Calculations on a Cl atom (in Cl3Ta; bonded to Ta; accepting an H bond from O; one of 3 alike) of the adsorbed product of the step O-H* + O-TaCl4* → (O)2TaCl3* + HCl (earlier: TaCl5 binds at O-H and loses Cl as HCl) on a-Ta2O5 functionalized with OH at 4.7 groups/nm² (surface coverage 0.79 nm⁻²) with r2SCAN ΔSCF on r2SCAN+rVV10 geometries (remark: its lab check passed, but had no case like this; one small patch, and a learned potential made the glass; the surface is metastable, as it has a lower form; the product may have lower forms) yield a BE(Cl 2p3/2) relative to E_vac of the surface prior to adsorption (single-line experimental calibration) of 202.58 eV.
Calculations on an added Cl atom (bonded to 1 Si at 2.12 Å and 1 In at 2.55 Å with an angle of 107°; 0.4 Å into the amorphous SiO2 from the interface) at an O vacancy with added Cl (charge +1; 0.4 Å into the amorphous SiO2 from the interface) in a stack of amorphous SiO2 on an amorphous InGaZnO4 substrate (structural model 2) with PBEsol ΔSCF on HSE06 geometries (remark: atoms' shifts narrowly missed their lab check; one small model of the interface; includes a wider rearrangement of the stack) yield a Cl 2p3/2 BE vs. amorphous InGaZnO4 VBM (calibrated to one measured line) of 199.18 eV.
With RPBE ΔSCF on r2SCAN+rVV10 geometries, we obtain for a Cl atom (bonded to 3 Mo of the surface) of reacted SiH3Cl (split into SiH2 (on Mo), H (on Mo) and Cl (on Mo)) on clean Mo(110) (surface coverage 0.89 nm⁻²) (remark: its lab check passed, but had no case like this; other products may be lower) a BE(Cl 2p3/2) relative to the Fermi edge with single-line experimental calibration of 199.40 eV.
With RPBE ΔSCF on r2SCAN+rVV10 geometries, we obtain for a Cl atom (in Cl3Si; bonded to Si) of the adsorbed product of the step SiCl4 → SiCl3* + Cl* on clean Ru(0001) (surface coverage 0.99 nm⁻²) (remark: its lab check passed, but had no case like this; the product may have lower forms) a BE(Cl 2p3/2) relative to the Fermi edge with single-line experimental calibration of 199.15 eV.
With PBEsol ΔSCF on r2SCAN+rVV10 geometries, we obtain for a Cl atom (bonded to Ta, and to Ga of the surface; one of 4 alike) of intact adsorbed TaCl5 on bare GaN(10-10) (coverage 1.01 per nm²) (remark: its lab check passed, but had no case like this; partly dissociated, with a bond stretched by over 18%) a BE(Cl 2p3/2) relative to E_vac of the surface prior to adsorption (single-line experimental calibration) of 204.11 eV.
With r2SCAN ΔSCF on r2SCAN+rVV10 geometries, we obtain for a Cl atom (in a molecule with no bond to the surface; bonded to Cl) of intact adsorbed Cl2 on β-Si3N4(0001) with 6.0 NH2 and 6.0 NH per nm² (coverage 0.67 per nm²) (remark: its lab check passed, but had no case like this; less sure, as electrons probably drifted into a level that the hole pulls down; a charge-transfer final state, so the main line may lie higher) a BE(Cl 2p3/2) relative to E_vac of the surface prior to adsorption (single-line experimental calibration) of 202.33 eV.
With PBEsol ΔSCF on r2SCAN+rVV10 geometries, we obtain for a Cl atom (bonded to Si, and to Ti of the surface; Cl-Si 2.35 Å, Cl-surface Ti 2.52 Å; one of 2 alike) of intact adsorbed SiMeCl3 on bare TiN(100) (coverage 0.86 per nm²) (remark: its lab check passed, but had no case like this; at best metastable, as a reacted form is lower) a BE(Cl 2p3/2) relative to the Fermi edge with single-line experimental calibration of 199.46 eV.
Calculations on a Cl atom (bonded to Si, and to Zr of the surface; accepting an H bond from O) of intact adsorbed Si(nPr)Cl3 on hydroxylated monoclinic ZrO2(-111), with 4.5 bridging OH per nm² (coverage 0.75 per nm²) with r2SCAN ΔSCF on r2SCAN+rVV10 geometries (remark: its lab check passed, but had no case like this; partly dissociated, with a bond stretched by over 18%; at best metastable, as a reacted form is lower; a bond of the surface opens) yield a BE(Cl 2p3/2) relative to E_vac of the surface prior to adsorption (single-line experimental calibration) of 203.63 eV.
Calculations on a Cl atom (in Cl3Zr; bonded to Zr; one of 3 alike) of reacted ZrCl4 (split into Cl3Zr (on Si) and Cl (on Si)) on bare 2×2 adatom–rest-atom reconstructed (111) face of Si (surface coverage 0.65 nm⁻²) with HSE06 ΔSCF on r2SCAN+rVV10 geometries (remark: its lab check passed, but had no case like this; the real surface's full reconstruction is left out; other products may be lower) yield a BE(Cl 2p3/2) relative to E_vac of the surface prior to adsorption (single-line experimental calibration) of 203.42 eV.
With HSE06 ΔSCF on r2SCAN+rVV10 geometries, we obtain for a Cl atom (in Cl3In; bonded to In, and to Si of the surface) of reacted InCl3 (inserted into a surface Ge-Si bond) on Si0.5Ge0.5(100)-2×1 with 1 ML of H (one on every dimer atom) (surface coverage 0.82 nm⁻²) (remark: its lab check passed, but had no case like this; one random arrangement of the alloy; other products may be lower) a BE(Cl 2p3/2) relative to E_vac of the surface prior to adsorption (single-line experimental calibration) of 204.34 eV.
Calculations on a Cl atom (in Cl2OW; bonded to W) of reacted WOCl4 (split into Cl2OW (on Al and O) and 2 × Cl (on Al)) on clean α-Al2O3(0001) (surface coverage 0.73 nm⁻²) with PBEsol ΔSCF on r2SCAN+rVV10 geometries (remark: its lab check passed, but had no case like this; other products may be lower; less sure, as electrons probably drifted into a level that the hole pulls down) yield a BE(Cl 2p3/2) relative to E_vac of the surface prior to adsorption (single-line experimental calibration) of 204.38 eV.
With r2SCAN ΔSCF on r2SCAN+rVV10 geometries, we obtain for a Cl atom (bonded to 2 Cu of the surface; one of 2 alike) of reacted Si2Cl6 (split into Cl4Si2 (on Cu and O) and 2 × Cl (on Cu)) on bare Cu2O(111) (coverage 0.81 per nm²) (remark: its lab check passed, but had no case like this; another termination may be more stable; the surface is metastable, as it has a lower form; other products may be lower) a BE(Cl 2p3/2) relative to E_vac of the surface prior to adsorption (single-line experimental calibration) of 203.04 eV.
Calculations on a Cl atom (bonded to Ge of the surface) of reacted PCl3 (split into Cl2P (on Ge) and Cl (on Ge)) on Ge(100)-p(2×2) (clean, buckled dimers) (surface coverage 0.78 nm⁻²) with PBEsol ΔSCF on r2SCAN+rVV10 geometries (remark: its lab check passed, but had no case like this; other products may be lower) yield a BE(Cl 2p3/2) relative to E_vac of the surface prior to adsorption (single-line experimental calibration) of 203.08 eV.
With PBEsol ΔSCF on r2SCAN+rVV10 geometries, we obtain for a Cl atom (bonded to 2 Al of the surface) of the adsorbed product of the step TiCl4 → TiCl3* + Cl* on bare AlN(10-10) (coverage 1.08 per nm²) (remark: its lab check passed, but had no case like this; the product may have lower forms) a BE(Cl 2p3/2) relative to E_vac of the surface prior to adsorption (single-line experimental calibration) of 203.63 eV.
With PBEsol ΔSCF on HSE06+D3(BJ) geometries, we obtain for an added Cl atom (bonded to 1 Hf at 2.38 Å; 1.2 Å into the amorphous HfO2 from the interface) at an O dangling bond (backed by one Hf) with Cl in place of the O (charge 0; 1.2 Å into the amorphous HfO2 from the interface) in a stack of amorphous HfO2/monolayer WSe2 stack (remark: atoms' shifts narrowly missed their lab check; one small model of the interface) a Cl 2p3/2 binding energy referenced to the valence band maximum of monolayer WSe2, single-line calibrated of 197.49 eV.
With r2SCAN ΔSCF on r2SCAN+rVV10 geometries, we obtain for a Cl atom (bonded to Si, and to Hf of the surface; accepting an H bond from O; one of 2 alike) of intact adsorbed SiCl4 on hydroxyl-covered monoclinic HfO2(001) with a bridging OH density of 7.6 × 10¹⁴ cm⁻² (surface coverage 0.95 nm⁻²) (remark: its lab check passed, but had no case like this) a BE(Cl 2p3/2) relative to E_vac of the surface prior to adsorption (single-line experimental calibration) of 203.93 eV.
With PBEsol ΔSCF on r2SCAN+rVV10 geometries, we obtain for a Cl atom (bonded to Si, and to W of the surface; one of 2 alike) of intact adsorbed Si(nPr)Cl3 on clean W(110) (surface coverage 0.88 nm⁻²) (remark: its lab check passed, but had no case like this; at best metastable, as a reacted form is lower) a BE(Cl 2p3/2) relative to the Fermi edge with single-line experimental calibration of 200.40 eV.
With PBEsol ΔSCF on r2SCAN+rVV10 geometries, we obtain for a Cl atom (in ClH2OSi; bonded to Si; accepting an H bond from O) of the adsorbed product of the step O-SiHCl2* + H2O → O-SiHCl(OH)* + HCl (earlier: SiHCl3 binds at O-H and loses Cl as HCl) on a-InGaZnO4 functionalized with OH at 6.9 groups/nm² (surface coverage 0.86 nm⁻²) (remark: its lab check passed, but had no case like this; one small patch, and a learned potential made the glass; the surface is metastable, as it has a lower form; the product may have lower forms) a BE(Cl 2p3/2) relative to E_vac of the surface prior to adsorption (single-line experimental calibration) of 204.31 eV.
With HSE06 ΔSCF on r2SCAN+rVV10 geometries, we obtain for a Cl atom (bonded to 2 Ga of the surface; one of 2 alike) of reacted Si2Cl6 (split into Cl4Si2 (on O) and 2 × Cl (on Ga)) on bare β-Ga2O3(010) (coverage 0.73 per nm²) (remark: its lab check passed, but had no case like this; the surface is metastable, as it has a lower form; other products may be lower) a BE(Cl 2p3/2) relative to E_vac of the surface prior to adsorption (single-line experimental calibration) of 205.29 eV.
With HSE06 ΔSCF on r2SCAN+rVV10 geometries, we obtain for a Cl atom (in BCl2; bonded to B, and to Si of the surface) of reacted BCl3 (split into BCl2 (on C and Si) and Cl (on Si)) on unterminated 4H-SiC(11-20) surface (surface coverage 0.93 nm⁻²) (remark: its lab check passed, but had no case like this; other products may be lower) a BE(Cl 2p3/2) relative to E_vac of the surface prior to adsorption (single-line experimental calibration) of 206.30 eV.
With PBEsol ΔSCF on r2SCAN+rVV10 geometries, we obtain for a Cl atom (bonded to Mo, and to Si of the surface; one of 2 alike) of intact adsorbed MoOCl4 on uncovered (111) face of CoSi2 with a terminal silicon–cobalt–silicon trilayer (surface coverage 0.91 nm⁻²) (remark: its lab check passed, but had no case like this; partly dissociated, with a bond stretched by over 18%; at best metastable, as a reacted form is lower) a BE(Cl 2p3/2) relative to the Fermi edge with single-line experimental calibration of 198.79 eV.
With PBEsol ΔSCF on r2SCAN+rVV10 geometries, we obtain for a Cl atom (in ClMoO2; bonded to Mo; accepting 2 H bonds from N) of the adsorbed product of the step N-H* + MoO2Cl2 → N-MoO2Cl* + HCl on θ-TaN(0001), with a full layer of NH in the places of the next N (surface coverage 1.12 nm⁻²) (remark: its lab check passed, but had no case like this; an idealized termination; the program warned about the relaxation's electronic state; the slab is probably too thin, so it may be 0.4 eV off; the product may have lower forms) a BE(Cl 2p3/2) relative to the Fermi edge with single-line experimental calibration of 199.17 eV.
Calculations on a Cl atom (bonded to Hf; Cl-Hf 2.40 Å; one of 2 alike) of intact adsorbed HfCl4 on amorphous SiO2 with 2.1 OSiMe3 and 2.1 OH per nm² (coverage 0.69 per nm²) with HSE06 ΔSCF on r2SCAN+rVV10 geometries (remark: its lab check passed, but had no case like this; one small patch, and a learned potential made the glass; the surface is metastable, as it has a lower form) yield a BE(Cl 2p3/2) relative to E_vac of the surface prior to adsorption (single-line experimental calibration) of 203.14 eV.
Calculations on a Cl atom (bonded to W, and to 2 Co of the surface; one of 3 alike) of intact adsorbed WCl5 on clean Co(0001) (surface coverage 1.19 nm⁻²) with RPBE ΔSCF on r2SCAN+rVV10 geometries (remark: its lab check passed, but had no case like this) yield a BE(Cl 2p3/2) relative to the Fermi edge with single-line experimental calibration of 199.06 eV.
Calculations on a Cl atom (bonded to 2 In of the surface) of reacted TiCl4 (split into Cl3Ti (on In and O) and Cl (on In)) on In2O3(111) (bixbyite, clean surface) (surface coverage 0.56 nm⁻²) with HSE06 ΔSCF on r2SCAN+rVV10 geometries (remark: its lab check passed, but had no case like this; other products may be lower) yield a BE(Cl 2p3/2) relative to E_vac of the surface prior to adsorption (single-line experimental calibration) of 203.51 eV.
Calculations on a Cl atom (in Cl3Mo; bonded to Mo, and to Ir of the surface; one of 2 alike) of the adsorbed product of the step MoCl4* → MoCl3* + Cl* (earlier: MoCl5 dissociates at its bond to Cl) on clean Ir(111) (surface coverage 0.98 nm⁻²) with r2SCAN ΔSCF on r2SCAN+rVV10 geometries (remark: its lab check passed, but had no case like this; the product may have lower forms) yield a BE(Cl 2p3/2) relative to the Fermi edge with single-line experimental calibration of 198.37 eV.
Calculations on a Cl atom (in Cl3Si; bonded to Si; one of 3 alike) of reacted SiCl4 (split into Cl3Si (on C) and Cl (on C)) on bare diamond(100), with symmetric dimers (2×1) (coverage 0.99 per nm²) with HSE06 ΔSCF on r2SCAN+rVV10 geometries (remark: its lab check passed, but had no case like this; other products may be lower) yield a BE(Cl 2p3/2) relative to E_vac of the surface prior to adsorption (single-line experimental calibration) of 205.23 eV.
With RPBE ΔSCF on r2SCAN+rVV10 geometries, we obtain for a Cl atom (in Cl4Ta; bonded to Ta, and to 2 Ta of the surface; one of 2 alike) of the adsorbed product of the step TaCl5 → TaCl4* + Cl* on clean Ta(110) (surface coverage 0.81 nm⁻²) (remark: its lab check passed, but had no case like this; the product may have lower forms) a BE(Cl 2p3/2) relative to the Fermi edge with single-line experimental calibration of 199.71 eV.
Calculations on a Cl atom (bonded to 2 Zn of the surface) of reacted SiCl4 (split into Cl3Si (on O) and Cl (on Zn)) on fluorinated wurtzite ZnO(10-10), with 11.9 F per nm² (coverage 0.75 per nm²) with r2SCAN ΔSCF on r2SCAN+rVV10 geometries (remark: its lab check passed, but had no case like this; the surface is metastable, as it has a lower form; other products may be lower) yield a BE(Cl 2p3/2) relative to E_vac of the surface prior to adsorption (single-line experimental calibration) of 205.61 eV.
With PBEsol ΔSCF on r2SCAN+rVV10 geometries, we obtain for a Cl atom (in Cl2Ti; bonded to Ti; one of 2 alike) of the adsorbed product of the step TiCl3* → TiCl2* + Cl* (earlier: TiCl4 dissociates at its bond to Cl) on bare Pt(111) (coverage 0.94 per nm²) (remark: its lab check passed, but had no case like this; the program warned about the relaxation's electronic state; the product may have lower forms) a BE(Cl 2p3/2) relative to the Fermi edge with single-line experimental calibration of 197.96 eV.
Calculations on a Cl atom (in Cl4Mo; bonded to Mo, and to 2 Cu of the surface; one of 2 alike) of the adsorbed product of the step MoCl5 → MoCl4* + Cl* on clean Cu(110) (surface coverage 0.93 nm⁻²) with PBEsol ΔSCF on r2SCAN+rVV10 geometries (remark: its lab check passed, but had no case like this; the product may have lower forms) yield a BE(Cl 2p3/2) relative to the Fermi edge with single-line experimental calibration of 198.90 eV.
With HSE06 ΔSCF on r2SCAN+rVV10 geometries, we obtain for a Cl atom (bonded to Si, and to Ti of the surface; accepting an H bond from O; one of 2 alike) of intact adsorbed Si(nPr)Cl3 on hydroxylated (001) surface of anatase TiO2 with 4.7 terminal OH groups per nm² (surface coverage 0.78 nm⁻²) (remark: its lab check passed, but had no case like this; the real surface's full reconstruction is left out) a BE(Cl 2p3/2) relative to E_vac of the surface prior to adsorption (single-line experimental calibration) of 204.51 eV.